Calculated properties

Task: estimate the SevenNet-l3i5 (machine-learned potential) result for VCo3Ni3 (space group P63/m).
Answer: C44 46.57 GPa, polycrystalline Poisson's ratio ν (Hill average) 0.359, polycrystalline longitudinal elastic wave velocity vl 5.601 km/s, shear sound speed (polycrystalline) 2.627 km/s and ΘD (elastic) 398.2 K

Q: What does HSE06 give for the (11-20) surface of KLiTlSb (space group R3m) (9.4 Å film)?
A: The E_vac − E_CBM is 2.74 eV.